First-principles data

Within optB88-vdW//r2SCAN+rVV10, the reaction [C4H7O]* + Mo(PhEt)2 → [C4H7O]Mo(PhEt)* + PhEt (Mo(PhEt)2 = bis(ethylbenzene)molybdenum) at a full inhibitor layer of butanal (bound by butanal → C4H7O* + ½ H2; 4.0 per nm²) on clean W(110) (1.48 nm² supercell) (remark: not checked against measurements) is found to have a reaction energy (from the separated reactants to the adsorbed products) of 0.37 eV.
Within ωB97M-V//ωB97X-D3(BJ), the gas-phase I-loss channel [MgClI]⁺ → [MgCl]⁺ + I (remark: not checked against measurements) is found to have a dissociation energy at 0 K of 1.39 eV.
The band of the Si-H stretch of SiH2 bonded to two Si (the higher in wavenumber of 2 such; one mode per cell) at the reacting site before the step Cl* + H* → HCl(g) (with one atom from each of two neighbouring top atoms that aren't dimerised (SiH-Cl and SiH-H); each site atom also has an outer H) on (2×1) Si(001) with H termination everywhere else (cell area 2.4 nm²) was studied in DFT-PBEsol, where its mean length of the stretching bonds equals 1.499 Å.
Within r2SCAN+rVV10, a 4-atom Ag cluster on monolayer 1T-HfS2 (lowest form found, unreacted with the surface) (remark: this method missed its lab check) is found to have a binding energy per atom against isolated adatoms (positive if bound) of 0.44 eV, an energy to detach one atom as an isolated adatom of 0.55 eV, an energy per atom relative to the bulk metal of 1.25 eV, a binding energy per atom against free atoms (positive if bound) of 1.92 eV and an energy to split into adsorbed clusters of 2 and 2 atoms of 1.82 eV.
Within LAK + Boltzmann transport with a constant mean free path, LaPtGe (I41md, #109) (r2SCAN-relaxed structure) (remark: not checked against measurements) is found to have a transverse orbital magnetoresistance Δρ/ρ (averaged over three axes, with field times mean free path at 100 T nm) of 1.4 %, a transverse orbital magnetoresistance Δρ/ρ (averaged over three axes, with field times mean free path at 1000 T nm) of 41 %, a longitudinal orbital magnetoresistance Δρ/ρ (averaged over three axes, with field times mean free path at 100 T nm) of 0.35 % and a longitudinal orbital magnetoresistance Δρ/ρ (averaged over three axes, with field times mean free path at 1000 T nm) of 9.4 %.
Within optB86b-vdW, a 5-layer stack of WS2 in AbA CaC AbA BcB CbC stacking (sites lettered from the bottom, anions in capitals) (remark: not checked against measurements) is found to have a valence band maximum relative to the vacuum above of -5.374 eV and a conduction band minimum relative to the vacuum above of -4.277 eV.
The reaction O-H* + MoCl5 → O-MoCl4* + HCl at a full inhibitor layer of butylsilane (bound by SiH3(nBu) + H* → SiC4H11* + H2; 2.7 per nm²) on amorphous Al2O3 with 7.2 OH/nm² (1.11 nm² surface unit cell, gas-phase pressure of 10 Pa) was studied in transition-state theory on rev-vdW-DF2//r2SCAN+rVV10 (remark: not checked against measurements; an unconfirmed saddle; one patch of a glass that a learned potential made; the separated products may be too high; the slab has a lower form; with estimated vibrations), where its log10 of the net rate per site in s⁻¹, ignoring competing reactions (250 °C) equals -5.7, its log10 of the net rate per site in s⁻¹, ignoring competing reactions (400 °C) equals -5.0 and its log10 of the net rate per site in s⁻¹, ignoring competing reactions (550 °C) equals -4.5.
the reaction Ru(EtCp)(dmpd)* → Ru(EtCp)* + dmpd* on Ru(10-15) precovered with 11.8 H per nm² (1.69 nm² cell, dmpd: 2,4-dimethylpentadienyl) was studied in harmonic transition-state theory on optB88-vdW//rev-vdW-DF2 (remark: the same calculation in rev-vdW-DF2 missed its lab check on clean surfaces' barriers; may be too fast, as any rise to the separated fragments isn't counted), where its log10 of the forward rate constant in s⁻¹ (200 °C) equals 8.5, its log10 of the forward rate constant in s⁻¹ (300 °C) equals 9.3, its log10 of the forward rate constant in s⁻¹ (400 °C) equals 9.9 and its log10 of the reaction probability per collision from the gas (300 °C, if the layer doesn't block it) equals 0.0.